First-principles data

amorphous Al2O3 surface with an OH density of 7.2 nm⁻², reaction O-[C3H9Si]* + MoCp2H2 → O-MoH(C5H5)2* + [C3H9Si]H (MoCp2H2 = bis(cyclopentadienyl)dihydridomolybdenum) at a full inhibitor layer of (dimethylamino)trimethylsilane (bound by SiMe3(NMe2) + H* → SiC3H9* + C2H7N; 2.7 per nm²), 1.11 nm² periodic slab, gas held at 10 Pa by transition-state theory on r²SCAN+rVV10 (remark: not checked against measurements; from a constrained structure, not a true saddle; one patch of a glass that a learned potential made; the slab has a lower form; with estimated vibrations) => log10 of net reaction events per site per second at 150 °C, disregarding competing reactions -34.6, log10 of net reaction events per site per second at 250 °C, disregarding competing reactions -28.1, log10 of net reaction events per site per second at 350 °C, disregarding competing reactions -23.7
amorphous SiO2 with 4.1 OH per nm², reaction O-H* + Ru(EtCp)2 → O-Ru(EtCp)* + EtCpH (Ru(EtCp)2 = bis(ethylcyclopentadienyl)ruthenium) at a full inhibitor layer of 2,2,6,6-tetramethyl-3,5-heptanedione (enol) (bound by Hthd + OH* → C11H19O2* + H2O; 1.4 per nm²), less one molecule per cell,, 1.45 nm² cell, gas at 10 Pa by transition-state theory on optB88-vdW//r²SCAN+rVV10 (remark: not checked against measurements; one patch of a glass that a learned potential made; the product can fall back, so it assumes a further step that takes 1 s; the slab has a lower form; with estimated vibrations) => log10 of net reaction events per site per second at 150 °C, disregarding competing reactions -5.7, log10 of net reaction events per site per second at 250 °C, disregarding competing reactions -6.6, log10 of net reaction events per site per second at 350 °C, disregarding competing reactions -7.8
a-HfO2 with 6.7 F/nm², reaction SiMe3(NMe2) → SiMe3* + NMe2* (SiMe3(NMe2) = (dimethylamino)trimethylsilane), 1.19 nm² periodic slab, gas held at 10 Pa by transition-state theory on HSE06-D3(BJ)//r²SCAN+rVV10 (remark: r2SCAN+rVV10 missed its lab check on sticking probabilities; a lower path may exist; one patch of a glass that a learned potential made; the product can fall back, so it assumes a further step that takes 1 s; the slab has a lower form; with estimated vibrations) => log10 of net reaction events per site per second at 150 °C, disregarding competing reactions -5.5, log10 of net reaction events per site per second at 250 °C, disregarding competing reactions -4.4, log10 of net reaction events per site per second at 350 °C, disregarding competing reactions -6.1, log10 of net reaction events per site per second at 450 °C, disregarding competing reactions -7.4
amorphous Si3N4 bearing 4.3 fluorine atoms and 4.3 NH groups per square nanometer, reaction RuO4 → RuO4* (in which the surface's N-Si bond parts), 1.16 nm² periodic slab, gas held at 10 Pa by transition-state theory on optB88-vdW//r²SCAN+rVV10 (remark: r2SCAN+rVV10 missed its lab check on sticking probabilities; its edge-sharing tetrahedra may be unusually reactive; one patch of a glass that a learned potential made; the product can fall back, so it assumes a further step that takes 1 s; the slab has a lower form; with estimated vibrations) => log10 of net reaction events per site per second at 150 °C, disregarding competing reactions -11.7, log10 of net reaction events per site per second at 250 °C, disregarding competing reactions -12.0, log10 of net reaction events per site per second at 350 °C, disregarding competing reactions -12.2, log10 of net reaction events per site per second at 450 °C, disregarding competing reactions -12.3
amorphous TiO2 surface with an OH density of 4.1 nm⁻², reaction [C4H9S]* + Ru(tmm)(CO)3 → [C4H9S]Ru(tmm)(CO)2* + CO (Ru(tmm)(CO)3 = tricarbonyl(trimethylenemethane)ruthenium) at a full inhibitor layer of butanethiol (bound by BuSH + OH* → C4H9S* + H2O; 2.7 per nm²), 1.46 nm² periodic slab, gas held at 10 Pa by transition-state theory on optB88-vdW//r²SCAN+rVV10 (remark: not checked against measurements; from a constrained structure, not a true saddle; one patch of a glass that a learned potential made; with estimated vibrations) => log10 of net reaction events per site per second at 150 °C, disregarding competing reactions -7.4, log10 of net reaction events per site per second at 250 °C, disregarding competing reactions -6.2, log10 of net reaction events per site per second at 350 °C, disregarding competing reactions -5.3
clean W(110), reaction MoOCl4 → MoOCl3* + Cl* at a full inhibitor layer of bis(dimethylamino)dimethylsilane (bound by SiMe2(NMe2)2 → SiC4H12N* + C2H6N*; 1.3 per nm²), 1.48 nm² periodic slab, gas held at 10 Pa by transition-state theory on rev-vdW-DF2//r²SCAN+rVV10 (remark: not checked against measurements; from a constrained structure, not a true saddle; other bonds change too; with estimated vibrations) => log10 of net reaction events per site per second at 250 °C, disregarding competing reactions 4.2, log10 of net reaction events per site per second at 400 °C, disregarding competing reactions 4.1, log10 of net reaction events per site per second at 550 °C, disregarding competing reactions 4.1
Cu2O(100) with 5.6 bridging OH per nm² (a model of copper's native oxide), reaction O-H* + Hf(NMe2)4 → O-Hf(NMe2)3* + HNMe2 (Hf(NMe2)4 = tetrakis(dimethylamido)hafnium) at a full inhibitor layer of ethanol (bound by EtOH + OH* → C2H5O* + H2O; 5.6 per nm²), less one molecule per cell,, 1.43 nm² cell, gas at 10 Pa by transition-state theory on HSE06-D3(BJ)//r²SCAN+rVV10 (remark: not checked against measurements; with estimated vibrations) => log10 of net reaction events per site per second at 150 °C, disregarding competing reactions -12.9, log10 of net reaction events per site per second at 250 °C, disregarding competing reactions -11.6, log10 of net reaction events per site per second at 350 °C, disregarding competing reactions -10.8
pristine TiN(100), reaction AlMe3 → C3H8Al* + H* (by C-H scission, on the surface's metal atoms; AlMe3 = trimethylaluminium), 1.16 nm² periodic slab, gas held at 10 Pa by transition-state theory on rev-vdW-DF2//r²SCAN+rVV10 (remark: this method missed its lab check on sticking probabilities; assumes that the H is carried off) => log10 of net reaction events per site per second at 150 °C, disregarding competing reactions -8.0, log10 of net reaction events per site per second at 250 °C, disregarding competing reactions -4.1, log10 of net reaction events per site per second at 350 °C, disregarding competing reactions -2.6, log10 of net reaction events per site per second at 450 °C, disregarding competing reactions -2.5
clean Ru(0001), reaction [C4H9S]* + Hf(NO3)4 → NO3* + [C4H9S]Hf(NO3)3 at a full inhibitor layer of butanethiol (bound by BuSH → C4H9S* + ½ H2; 5.7 per nm²), less one molecule per cell,, 1.57 nm² periodic slab, gas held at 10 Pa by transition-state theory on rev-vdW-DF2//r²SCAN+rVV10 (remark: not checked against measurements; from a constrained structure, not a true saddle; the adsorbed precursor is ionized, so this holds only at about one per cell; the top may be a constrained point on the way into the layer; with estimated vibrations) => log10 of net reaction events per site per second at 150 °C, disregarding competing reactions -16.5, log10 of net reaction events per site per second at 250 °C, disregarding competing reactions -12.4, log10 of net reaction events per site per second at 350 °C, disregarding competing reactions -9.6
clean Cu(111), reaction CHO2* + H2O → HCOOH + OH* at a full inhibitor layer of HCOOH (bound by HCOOH → CHO2* + ½ H2; 6.7 per nm²), 1.48 nm² periodic slab, gas held at 10 Pa by transition-state theory on optB88-vdW//r²SCAN+rVV10 (remark: r2SCAN+rVV10 missed its lab check on layers' densities and losses; includes a rearrangement of the surface) => log10 of net reaction events per site per second at 150 °C, disregarding competing reactions 2.9, log10 of net reaction events per site per second at 250 °C, disregarding competing reactions 2.8, log10 of net reaction events per site per second at 350 °C, disregarding competing reactions 2.5, log10 of net reaction events per site per second at 450 °C, disregarding competing reactions 2.3